AgIrS2 in R-3m, rhombohedral was studied in HSE06, where its theoretical direct gap E_g,dir equals 2.182 eV.
Within HSE06, magnesium germanium diphosphide (MgGeP2) in I-42d, tetragonal (+2% biaxial strain in (100), no Poisson relaxation) is found to have a theoretical direct gap E_g,dir of 2.229 eV, an E_strain of 8.427 meV/atom and an average in-plane stress (tensile positive) of 2.941 GPa. When unstrained MgGeP2 (sphalerite, F-43m) is measured, the band gap is 2.0 eV.